Simulation summary

low-density a-InGaZnO4 (ρ = 5.24 g/cm³), O atom (bonded to 1 In and 2 Ga; 3.87 Å from the defect) at an O vacancy holding two H (charge +2; as one H on metal and a hydroxyl; the missing O was bonded to 2 In and 2 Zn; nearest metals Zn at 1.9 Å, Zn at 2.0 Å, In at 2.3 Å, In at 2.7 Å and Ga at 3.5 Å) by LAK on r²SCAN geometries (remark: such values missed their lab check; a learned potential made the glass) → quadrupole coupling C_Q of ¹⁷O 4.02 MHz